crystal  case  method  remark  69Ga isotropic hyperfine interaction at the main spin-bearing atom, charge state 0 [MHz]
H_i near the SiO2/Al0.25Ga0.75N interface, both polar faces of Al0.25Ga0.75N  SiO2/Al0.25Ga0.75N(000-1) (N face) interface 2, 2.6 Å into the Al0.25Ga0.75N, 1 N bonded at q = +1, 3 Al bonded at q = -1  HSE  one site in one model; the H stays a proton, with its electrons on the stack's own atoms; this method missed its lab check  1786.2